First-principles data

Ag$_2$In$_2$Sn (Cm), +2% (100) biaxial strain, out-of-plane dimension fixed
functional: DFT (PBE)
remark: doubtful: the k-mesh, or the interpolation on it, may be too coarse
electronic density of states near the Fermi level (within about 0.2 eV): 0.417 states/eV per atom

ordered Mg$_{0.4}$Zn$_{0.6}$O (R3m)
functional: DFT (PBEsol)
formation energy: -1.96 eV atom⁻¹